First-principles data

compound	space group	method	remark	formation energy [eV/atom]
CoPd	P4/nmm	HSE	doubtful: it includes the strain energy of another functional's geometry	-0.12
AgFeRh4Al2	P4/mmm	GGA-PBEsol	-	-0.46
Ge2Ga2S5	P-3m1	OFR2	doubtful: it includes the strain energy of another functional's geometry	-0.44
ordered PbS0.4Se0.2Te0.4	I4mm	LAK	-	-0.61
NbW3S4Se4	P-6m2	r²SCAN+D3(BJ)	-	-0.85
MgTaRu2	Fm-3m	HSE	-	-0.51
Pt7Al	Fm-3m	SG4	-	-0.34
Sr2OSe	P4/nmm	HSE	-	-2.46
Au2SnSb	P4/mmm	r²SCAN	-	-0.07
RhCu7	Fm-3m	RPA@r²SCAN	doubtful: it includes the strain energy of another functional's geometry	0.01
ScFeCo	Imma	mBEEF	doubtful: it includes the strain energy of another functional's geometry	-0.33
TaVB4	Pmma	GGA-PBEsol	-	-0.73